ordered Hg0.8Zn0.2Se (R3m, rhombohedral) by r2SCAN meta-GGA -> ΔEf -0.35 eV per atom
Al1 Mg2 O6 Ta1 (Fm-3m, cubic) by DFT-LDA (remark: doubtful: it includes the strain energy of another functional's geometry) -> ΔEf -2.85 eV per atom
As1 Au2 (Fm-3m, cubic) by HSE12 -> calculated energy band gap 0.00 eV
Ba1 C2 Fe2 (I4/mmm, tetragonal) by DFT (PBEsol) -> average DOS within approximately ±0.2 eV of the Fermi level 0.658 states/eV per atom
β′-AuZn by r²SCAN+rVV10 -> average DOS within approximately ±0.2 eV of the Fermi level 0.222 states/eV per atom, mean Fermi speed 15.87 10⁵ m/s
C1 N2 Nb4 (I-4m2, tetragonal) by r2SCAN meta-GGA -> ΔEf -0.97 eV per atom
ordered AlAs0.4Sb0.6 (I-4m2, tetragonal), ε_biax = -1% in the (001) plane by r²SCANh -> calculated energy band gap 1.58 eV
O4 Ra3 Sr1 (Cmmm, orthorhombic) by DFT (PBEsol) -> calculated energy band gap 1.63 eV
Al1 Ga1 Po4 Sr1 (I222, orthorhombic) by rev-vdW-DF2 -> ΔEf -0.58 eV per atom
Mg2 O6 Sb1 Y1 (R3, rhombohedral) by SG4 (remark: doubtful) -> harmonic average of the effective mass of holes over crystal directions 3.515 m_e
Ni2 Si2 Zr1 (I4/mmm, tetragonal), uniaxial strain ε = +1.5% along [001] by r2SCAN meta-GGA -> bulk resistivity at room temperature 12.6 μΩ cm
Te1 W3 (Pm-3n, cubic) by DFT-LDA -> ΔEf 0.74 eV per atom